{"formula": "MnCdV2O7", "sg": "C2, no. 5", "xc": "AM05", "remark": "not the ground state; doubtful", "hole mass (harmonic mean over directions) [m_e]": 1.267}
{"formula": "ordered Mg0.25Cd0.75O", "sg": "Amm2, no. 38", "xc": "SCAN", "hole mass (harmonic mean over directions) [m_e]": 0.441}
{"formula": "ordered CdSe0.5S0.5", "sg": "P-4m2, no. 115", "xc": "PBE+D4", "hole mass (harmonic mean over directions) [m_e]": 0.209, "shear modulus (Hill average) [GPa]": 14.71, "Young's modulus (Hill average) [GPa]": 40.40, "energy of mixing from CdSe and CdS in the F-43m structure [meV/atom]": 5.744, "Poisson's ratio (Hill average)": 0.373, "longitudinal speed of sound in a polycrystal [km/s]": 3.769}
{"formula": "Zn3SSeTe", "sg": "P3m1, no. 156", "xc": "DFT (PBEsol)", "hole mass (harmonic mean over directions) [m_e]": 0.216, "shear modulus (Hill average) [GPa]": 28.18, "Young's modulus (Hill average) [GPa]": 73.52, "elastic constant C11 [GPa]": 106.1, "elastic constant C12 [GPa]": 42.17}
{"formula": "2H-WSSe", "sg": "P63mc, no. 186", "case": "2D slab, 1-layer", "xc": "DFT (LDA)", "hole mass (harmonic mean over directions) [m_e]": 0.471}
{"formula": "HfSSe", "sg": "P21/m, no. 11", "case": "2D slab, 1-layer", "xc": "optB88-vdW", "hole mass (harmonic mean over directions) [m_e]": 0.211}
{"formula": "BiSbTe3", "sg": "P2/m, no. 10", "measured": "BiSbTe3 (R-3m): hole mass 0.14 m_e (single crystal, cyclotron mass, field normal to sample surface, p-type metallic sample, Shubnikov-de Haas oscillations)", "xc": "r²SCAN+rVV10", "remark": "doubtful: the gap is so narrow that the bands may be inverted", "hole mass (harmonic mean over directions) [m_e]": 0.029}
{"formula": "orthorhombic Sb2Se3", "xc": "optB88-vdW", "hole mass (harmonic mean over directions) [m_e]": 0.453}
{"formula": "Mn2SeSO8", "sg": "Amm2", "xc": "DFT (r2SCAN)", "hole mass (harmonic mean over directions) [m_e]": 1.253, "largest spin moment on one atom [μB]": 4.579, "energy of mixing from MnSO4 and MnSeO4 in the Cmcm structure [meV/atom]": 6.081}
{"formula": "KCuNb2O6", "sg": "R32, no. 155", "xc": "DFT (PBE)", "hole mass (harmonic mean over directions) [m_e]": 3.850}
{"formula": "YInSc3AlN6", "sg": "Cm, no. 8", "xc": "DFT (PBEsol)", "hole mass (harmonic mean over directions) [m_e]": 0.587, "energy of mixing from Y2Sc3AlN6 and In2Sc3AlN6 in the Cm structure [meV/atom]": -5.279}
{"formula": "3R-WS2", "sg": "R3m", "case": "sheet, 3 layers", "xc": "optB88-vdW", "hole mass (harmonic mean over directions) [m_e]": 0.712}
{"formula": "MgZn3CdO5", "sg": "Cm, no. 8", "xc": "PBE+D3(BJ)", "hole mass (harmonic mean over directions) [m_e]": 0.491}
{"formula": "Y4CaCdSe8", "sg": "F-43m, no. 216", "xc": "DFT (PBEsol)", "hole mass (harmonic mean over directions) [m_e]": 0.492, "shear modulus (Hill average) [GPa]": 12.73, "Young's modulus (Hill average) [GPa]": 35.43, "highest zone-centre vibration of the computed cell [cm⁻¹]": 231.1, "energy of mixing from Y2CaSe4 and Y2CdSe4 in the Fd-3m structure [meV/atom]": 2.628}
{"formula": "ordered Na0.75Li0.25H", "sg": "Pm-3m, no. 221", "xc": "WC", "hole mass (harmonic mean over directions) [m_e]": 0.974}
{"formula": "La2YNbO7", "sg": "Ama2, no. 40", "xc": "DFT (PBEsol)", "hole mass (harmonic mean over directions) [m_e]": 1.609}
{"formula": "MgCd2Te2S", "sg": "Imm2", "xc": "DFT (r2SCAN)", "remark": "doubtful", "hole mass (harmonic mean over directions) [m_e]": 0.589}
{"formula": "Pb3S2Se", "sg": "P-3m1, no. 164", "xc": "PW91", "remark": "doubtful", "hole mass (harmonic mean over directions) [m_e]": 0.138}
{"formula": "SnHfO3", "sg": "R-3, no. 148", "xc": "rev-vdW-DF2", "hole mass (harmonic mean over directions) [m_e]": 0.578}
{"formula": "Cs2AgVO4", "sg": "Cmc21, no. 36", "xc": "DFT (PBE)", "hole mass (harmonic mean over directions) [m_e]": 4.192}
{"formula": "ordered Bi2Te0.5S2.5", "case": "2D slab", "xc": "PBE+D3(BJ)", "hole mass (harmonic mean over directions) [m_e]": 1.004}
{"formula": "K2Na2H4Se3S", "sg": "Cm, no. 8", "xc": "DFT (PBE)", "hole mass (harmonic mean over directions) [m_e]": 0.900, "energy of mixing from KNaH2S2 and KNaH2Se2 in the Pm structure [meV/atom]": -1.117}
{"formula": "Sc2AlInSi4O14", "sg": "C2, no. 5", "xc": "DFT (r2SCAN)", "hole mass (harmonic mean over directions) [m_e]": 2.692, "energy of mixing from ScInSi2O7 and ScAlSi2O7 in the C2 structure [meV/atom]": 14.89}
{"formula": "GeBiSbTe4", "sg": "R3m, no. 160", "xc": "r²SCAN+rVV10", "hole mass (harmonic mean over directions) [m_e]": 0.118}
{"formula": "MgSiO3", "sg": "Ibam, no. 72", "xc": "DFT (PBEsol)", "hole mass (harmonic mean over directions) [m_e]": 2.142}
{"formula": "Ba2MoWO8", "sg": "I-4, no. 82", "xc": "SCAN", "remark": "doubtful", "hole mass (harmonic mean over directions) [m_e]": 3.114}
{"formula": "Lu4MgHgS8", "sg": "F-43m", "xc": "mBJ", "hole mass (harmonic mean over directions) [m_e]": 0.658}
{"formula": "Li3NbTe3S", "sg": "R3m, no. 160", "xc": "DFT (PBEsol)", "hole mass (harmonic mean over directions) [m_e]": 0.929, "shear modulus (Hill average) [GPa]": 4.46, "Young's modulus (Hill average) [GPa]": 11.57, "highest zone-centre vibration of the computed cell [cm⁻¹]": 455.9, "energy of mixing from Li3NbS4 and Li3NbTe4 in the P-43m structure [meV/atom]": -7.766, "Poisson's ratio (Hill average)": 0.296}
{"formula": "Mg3Zn3Te5Se", "sg": "P31m, no. 157", "xc": "AM05", "hole mass (harmonic mean over directions) [m_e]": 0.369, "energy of mixing from MgZnTe2 and MgZnSe2 in the P3m1 structure [meV/atom]": 20.67}
{"formula": "ordered Mg0.5Zn0.5Br2", "sg": "P2/m, no. 10", "xc": "PBE+D3(BJ)", "remark": "doubtful", "hole mass (harmonic mean over directions) [m_e]": 1.135}
{"formula": "NbOBrI", "sg": "C2, no. 5", "xc": "DFT (LDA)", "remark": "doubtful", "hole mass (harmonic mean over directions) [m_e]": 3.802}
{"formula": "ordered Ta0.75Nb0.25N", "sg": "C2, no. 5", "xc": "AM05", "hole mass (harmonic mean over directions) [m_e]": 0.162, "energy of mixing from NbN and TaN in the I41md structure [meV/atom]": -2.717}